{"compound": "SrBi2O4", "space_group": "#166", "system": "bismuth-site germanium (GeBi), sublattice concentration 1/8", "method": "DFT-LDA", "remark": "doubtful: the moment doesn't fit the electron count, so bands are partly filled on this k-mesh", "calculated widest gap near the Fermi level [eV]": 1.108, "calculated gap between filled and empty levels [eV]": 0.000}
{"compound": "RbO4I (001)", "space_group": "#88", "system": "6.5 Å slab", "method": "DFT (PBEsol)", "electron affinity [eV]": 4.96}
{"compound": "Rh5Cu (010)", "space_group": "#12", "system": "5.6 Å slab", "method": "HISS", "remark": "doubtful: it includes the strain energy of another functional's geometry", "surface energy [J/m2]": 2.42}
{"compound": "CaScB4", "space_group": "P6/mmm", "method": "HSE06 hybrid DFT", "remark": "doubtful: it includes the strain energy of another functional's geometry", "formation energy [eV/atom]": -0.52}
{"compound": "Pd2GeO6", "space_group": "#12", "system": "nanosheet, 1-layer slab", "method": "r²SCAN+D3(BJ)", "electron affinity [eV]": 6.37}
{"compound": "MgMoF6", "space_group": "C2/m", "system": "sheet, 2 layers", "method": "HSE06+D3", "ionization energy [eV]": 7.75}
{"compound": "ordered In0.75Ga0.25As", "space_group": "#38", "system": "indium-site cadmium (CdIn) (site 2 of 4), sublattice concentration 1/12", "method": "r²SCAN-L", "calculated gap between filled and empty levels [eV]": 0.000}
{"compound": "ordered Ga0.625Al0.375P0.25As0.75", "space_group": "#6", "system": "neutral phosphorus-on-aluminum antisite (PAl) (site 3 of 3), relative to the pure elements, supercell of 32 atoms", "method": "DFT (PBEsol)", "remark": "doubtful", "formation energy [eV]": 2.46}
{"compound": "Pt5CdP", "space_group": "P4/mmm", "system": "neutral P-on-Pt antisite (11-fold site), 28-atom cell", "method": "rev-vdW-DF2", "density of states within about 0.4 eV of the Fermi level [states/eV per atom]": 0.336}
{"compound": "Mo3MnGa2C2", "space_group": "#156", "system": "neutral molybdenum vacancy (VMo) (site 1 of 3), 32-atom host supercell", "method": "r2SCAN meta-GGA", "mean outward shift of the defect site's first shell of neighbours [Å]": -0.020, "largest shift of a host atom [Å]": 0.100}
{"compound": "Zr6FeAs2", "space_group": "P31m", "system": "Si substituting for As, 1 in 6", "method": "DFT (PBEsol)", "substitution energy [eV]": 0.79}
{"compound": "rutile TiO2 (001)", "space_group": "#136", "system": "4.4 Å slab", "method": "DFT-LDA", "calculated smallest direct gap [eV]": 1.364, "measured": "bulk TiO2 (rutile, P42/mnm): smallest direct gap = 3.2 eV"}
{"compound": "RbInW2O8", "space_group": "P-3m1", "method": "r2SCAN meta-GGA", "calculated widest gap near the Fermi level [eV]": 5.237, "calculated gap between filled and empty levels [eV]": 5.237}
{"compound": "ScW (001)", "space_group": "#129", "system": "7.5 Å slab", "method": "SOGGA", "work function [eV]": 2.96}
{"compound": "ScHfIr2", "space_group": "P4/mmm", "method": "DFT (PBEsol)", "density of states within about 0.2 eV of the Fermi level [states/eV per atom]": 0.476, "mean Fermi velocity [10⁵ m/s]": 5.126, "shear modulus (Hill average) [GPa]": 73.97, "Young's modulus (Hill average) [GPa]": 196.3, "elastic constant C11 [GPa]": 282.1, "elastic constant C12 [GPa]": 121.3}
{"compound": "CaPtAs (11-20)", "space_group": "#187", "system": "8.4 Å slab", "method": "DFT (PBEsol)", "density of states within about 0.2 eV of the Fermi level [states/eV per atom]": 0.644}
{"compound": "FePt4Ni4", "space_group": "#139", "system": "neutral iron-on-nickel antisite (FeNi), relative to the pure elements, supercell of 27 atoms", "method": "r2SCAN meta-GGA", "formation energy [eV]": -0.36}
{"compound": "ScHfP2 (11-20)", "space_group": "#166", "system": "12.9 Å slab", "method": "HSE12s", "calculated band gap [eV]": 0.00}
{"compound": "RuPtGa2", "space_group": "P4/mmm", "system": "neutral Ru-on-Ga antisite, 32-atom cell", "method": "DFT (PBEsol)", "remark": "doubtful: the average over energy may be far from the value at the Fermi level itself, and can even change the other way", "density of states within about 0.4 eV of the Fermi level [states/eV per atom]": 0.465}
{"compound": "B3PAsSb", "space_group": "#8", "method": "MACE-MPA-0 (machine-learned potential)", "lowest optical phonon at the zone centre (negative if imaginary) [cm⁻¹]": 120.6}
{"compound": "Hf5AlSn2", "space_group": "#15", "system": "neutral tin-on-aluminum antisite (SnAl), 32-atom host supercell", "method": "r2SCAN meta-GGA", "mean outward shift of the defect site's first shell of neighbours [Å]": 0.061, "largest shift of a host atom [Å]": 0.071}
{"compound": "ordered Sn0.6Ge0.4", "space_group": "#44", "method": "N12", "calculated band gap [eV]": 0.00}
{"compound": "LaFe2Si", "system": "(11-20)-cut slab, thickness t ≈ 8 Å (ordered-cell indices)", "method": "HSE06 hybrid DFT", "net magnetic moment [μB/atom]": 1.18}
{"compound": "Ca3Pd9B2Ge", "space_group": "#147", "system": "calcium-site cadmium (CdCa) (12-fold site), sublattice concentration 1/9", "method": "HSE06 hybrid DFT", "density of states within about 0.4 eV of the Fermi level [states/eV per atom]": 0.277}